Formula  System  Theory  Remark  Result
pristine ruthenium (0001) substrate  surface Ru atom (bonded to H and 9 Ru; level with the adsorbate-free surface's top heavy atom; one of 6 alike) beside reacted SiH3(NiPr2) (split into C6H14NSi (on Ru) and 3 × H (on Ru)), coverage 0.99 × 10¹⁴ cm⁻²  PBEsol ΔSCF on r2SCAN+rVV10 geometries  its lab check passed, but had no case like this; other products may be lower  binding energy of the Ru 3d5/2 photoemission line (zero at the Fermi level, calibrated using one measured line) 279.69 eV; Ru 3d5/2 chemical shift referenced to the substrate's own Ru 3d5/2 line -0.30 eV
pristine RuAl(110)  surface Ru atom (bonded to 6 Al and 4 Ru, and to I of the adsorbate; 0.1 Å above the adsorbate-free surface's top heavy atom; one of 5 alike) beside reacted SiI4 (split into ISi (on Ru) and 3 × I (on Ru)), coverage 1.00 × 10¹⁴ cm⁻²  PBEsol ΔSCF on r2SCAN+rVV10 geometries  its lab check passed, but had no case like this; its calibration, in a metal, may not carry over; other products may be lower  binding energy of the Ru 3d5/2 photoemission line (zero at the Fermi level, calibrated using one measured line) 278.76 eV